single oxygen atom adsorbed on a suspended MoSi2N4 monolayer | HSE06 (remark: the spin is unsure; such sites, shapes and spins missed their lab check) | N_↑ − N_↓ (q = 0) 0.0 μB